Simulation summary

| crystal | system | functional | remark | result |
|---|---|---|---|---|
| amorphous HfO$_{2}$ surface bearing 6.7 OH groups per nm² | reaction OH* + iPrOH → OiPr* + H2O (iPrOH = isopropanol), 1.19 nm² cell | r2SCAN+rVV10 | one patch of a glass that a learned potential made | newly formed Hf-O bond length in the product 2.00 Å |
| α-cristobalite SiO$_{2}$(101) with single silanols (one OH per surface Si) at 4.9 per nm² | reaction O-Hf(OEt)3* + H2O → O-Hf(OH)(OEt)2* + EtOH (co-reactant's ligand exchange; following O-H* + Hf(OEt)4 → O-Hf(OEt)3* + EtOH; the grafted Hf is bonded to one O and one OH of the surface), 1.63 nm² cell | r2SCAN+rVV10 | - | new Hf-O bond length in the product 1.95 Å; new H-O bond length in the product 0.98 Å |